Computed values

We ran PBEsol on the (001) surface plane of Ga1 In2 (I4/mmm) (12.6 Å thick film) and found that its surface formation energy is 0.46 J m⁻².
We ran LDA on the (010) surface plane of Co1 Sc1 Si1 (Pnma) (5.9 Å thick film) and found that its surface formation energy is 2.42 J m⁻².